| crystal | system | theory | remark | binding energy of the W 4f7/2 photoemission line (zero at the Fermi level, calibrated using one measured line) [eV] | ΔEB(W 4f7/2) relative to the substrate line [eV] |
|---|---|---|---|---|---|
| clean W(110) surface | surface W atom (bonded to 10 W, and to Cl of the adsorbate; level with the adsorbate-free surface's top heavy atom; one of 3 alike) beside reacted SiMe3Cl (split into C3H9Si (on W) and Cl (on W)), coverage 0.88 per nm² | RPBE ΔSCF on r2SCAN+rVV10 geometries | its lab check passed, but had no case like this; other products may be lower | 31.24 | -0.16 |